Computed values

According to transition-state theory on rev-vdW-DF2//r²SCAN+rVV10 (no better than guessing on published processes), the initial uptake of dicarbonyl(methylcyclopentadienyl)(nitrosyl)molybdenum after the inhibitor acetic acid (100 Pa; a layer with a one-molecule gap in each cell wherever it stays) on bare W(110) versus amorphous Si3N4 with 4.3 NH2 and 4.3 NH per nm² (precursor at 10 Pa) (remark: this method missed its lab check on sticking probabilities; first steps on ideal surfaces, not a film's selectivity; one patch of a glass that a learned potential made; the limits are for a further step that takes 1 s or no time; the slab has a lower form; this approach missed its lab check on selectivity; uptake on W(110) is rough) has a lower estimate of log10 of the relative uptake rate, W(110) vs. Si₃N₄, at T = 150 °C of -14.6, a lower estimate of log10 of the relative uptake rate, W(110) vs. Si₃N₄, at T = 250 °C of -12.6, a lower estimate of log10 of the relative uptake rate, W(110) vs. Si₃N₄, at T = 350 °C of -11.2, an upper limit of the common logarithm of the uptake rate on W(110) divided by that on Si₃N₄, 150 °C of -9.4, an upper limit of the common logarithm of the uptake rate on W(110) divided by that on Si₃N₄, 250 °C of -8.4 and an upper limit of the common logarithm of the uptake rate on W(110) divided by that on Si₃N₄, 350 °C of -7.7.